t-phase Hf0.5Zr0.5O2 (P42/nmc) with 12.5% La (cation-site basis) and 3.12% compensating O vacancies (O-site basis), clamped to the polar phase's (001) plane at -2% biaxial strain, in its own lowest orientation, one quasi-random Hf14Zr14La4O62 cell / r2SCAN+rVV10 (remark: the tetragonal cell is distorted, and is tetragonal only on average) / effective coordination number around O: 3.3 / mean bond distance of O to its bonded neighbours: 2.149 Å
polar orthorhombic Hf0.5Zr0.5O2 (space group 29) with cation-site Sr at 3.12% and compensating O vacancies on 1.56% of the O sublattice, (001) film at -3% biaxial strain, one quasi-random Zr16Hf15SrO63 cell / r2SCAN+rVV10 / effective coordination number around O: 3.4 / mean bond distance of O to its bonded neighbours: 2.112 Å
polar orthorhombic Hf0.5Zr0.5O2 (space group 29) with cation-site Lu at 18.8% and compensating O vacancies on 4.69% of the O sublattice, stress-free, one quasi-random Hf13Zr13Lu6O61 cell / r2SCAN+rVV10 (remark: the polar phase is strongly distorted) / effective coordination number around O: 3.4 / mean bond distance of O to its bonded neighbours: 2.149 Å
wurtzite AlN carrying Ca on the cation sublattice at 2.08% site occupancy and O on the anion sublattice at 2.08% site occupancy, stress-free, one quasi-random Al47CaN47O cell / r2SCAN+rVV10 / effective coordination number around O: 3.5 / mean bond distance of O to its bonded neighbours: 1.898 Å
polar orthorhombic (Pca21) Hf0.5Zr0.5O2 with Zn on 3.12% of the cation sites and compensating vacancies on 1.56% of the O sites, (111) film at 0% biaxial strain, one quasi-random Zr16Hf15ZnO63 cell / r2SCAN+rVV10 / effective coordination number around O: 3.4 / mean bond distance of O to its bonded neighbours: 2.134 Å
P21/c Hf0.75Zr0.25O2 with 6.25% of the cations replaced by La, charge-balanced by O vacancies at 1.56% site concentration, stress-free, one quasi-random Hf23Zr7La2O63 cell / r2SCAN+rVV10 / effective coordination number around O: 3.4 / mean bond distance of O to its bonded neighbours: 2.137 Å
polar orthorhombic (Pca21) Hf0.5Zr0.5O2 with Mg on 3.12% of the cation sites and compensating vacancies on 1.56% of the O sites, (111) film at +3% biaxial strain, one quasi-random Zr16Hf15MgO63 cell / r2SCAN+rVV10 / effective coordination number around O: 3.3 / mean bond distance of O to its bonded neighbours: 2.145 Å
P42/nmc tetragonal HfO2 containing 6.25% lanthanum and 3.12% molybdenum on the metal sites, stress-free, one quasi-random Hf29La2MoO64 cell / r2SCAN+rVV10 (remark: the tetragonal cell is distorted, and is tetragonal only on average) / effective coordination number around O: 3.2 / mean bond distance of O to its bonded neighbours: 2.129 Å
polar o-Hf0.5Zr0.5O2 co-doped with cation-site La (3.12%) and anion-site F (1.56%), stress-free, one quasi-random Zr16Hf15LaO63F cell / r2SCAN+rVV10 / effective coordination number around O: 3.4 / mean bond distance of O to its bonded neighbours: 2.142 Å / effective coordination number around F: 2.9 / mean bond distance of F to its bonded neighbours: 2.192 Å
charge-compensated Gd/Ce co-doped polar orthorhombic ZrO2 (Pca2_1) with Gd on 6.25% and Ce on 3.12% of cation sites and vacancies on 1.56% of O sites, stress-free, one quasi-random Zr29Gd2CeO63 cell / r2SCAN+rVV10 / effective coordination number around O: 3.4 / mean bond distance of O to its bonded neighbours: 2.153 Å
monoclinic (P21/c) Hf0.5Zr0.5O2 with Ga on 6.25% of the cation sites and compensating vacancies on 1.56% of the O sites, clamped to the polar phase's (111) plane at +3% biaxial strain, in its own lowest orientation, one quasi-random Hf15Zr15Ga2O63 cell / r2SCAN+rVV10 / effective coordination number around O: 3.3 / mean bond distance of O to its bonded neighbours: 2.120 Å
polar orthorhombic Hf0.5Zr0.5O2 (space group 29) with cation-site Mn at 3.12% and compensating O vacancies on 1.56% of the O sublattice, stress-free, one quasi-random Zr16Hf15MnO63 cell / r2SCAN+rVV10 / effective coordination number around O: 3.4 / mean bond distance of O to its bonded neighbours: 2.135 Å
layered hexagonal (held flat) ZnO with Li on 8.33% of the cation sites and In on 8.33% of the cation sites, stress-free, one quasi-random Zn40Li4In4O48 cell / r2SCAN+rVV10 / effective coordination number around O: 4.4 / mean bond distance of O to its bonded neighbours: 2.031 Å
P42/nmc tetragonal ZrO2 containing 6.25% lanthanum and 6.25% tantalum on the metal sites, clamped to the polar phase's (001) plane at -2% biaxial strain, in its own lowest orientation, one quasi-random Zr28La2Ta2O64 cell / r2SCAN+rVV10 / effective coordination number around O: 3.2 / mean bond distance of O to its bonded neighbours: 2.143 Å
monoclinic (P21/c) Hf0.75Zr0.25O2 with La on 12.5% of the cation sites and compensating vacancies on 3.12% of the O sites, stress-free, one quasi-random Hf21Zr7La4O62 cell / r2SCAN+rVV10 / effective coordination number around O: 3.3 / mean bond distance of O to its bonded neighbours: 2.141 Å
polar Pca2₁ phase of Hf0.5Zr0.5O2 with 3.12 cat.% Ce, stress-free, one quasi-random Zr16Hf15CeO64 cell / r2SCAN+rVV10 / effective coordination number around O: 3.4 / mean bond distance of O to its bonded neighbours: 2.142 Å